DFT results

At the transition-state theory on ωB97M-V//r²SCAN+rVV10 level, the reaction O-SiMe3* + H2O → O-H* + SiMe3(OH) (inhibitor's displacement; following O-H* + SiMe3(NMe2) → O-SiMe3* + HNMe2; the grafted Si is bonded to one O of the surface) on alpha-cristobalite SiO2 (101) surface, single silanol coverage 4.9 /nm² (1.63 nm² supercell) (remark: not checked against measurements) shows a log₁₀ of the first-order rate constant for reaction from the adsorbed state, in s⁻¹, at 300 °C of -2.9 and a log₁₀ of the first-order rate constant for reaction from the adsorbed state, in s⁻¹, at 400 °C of -0.7.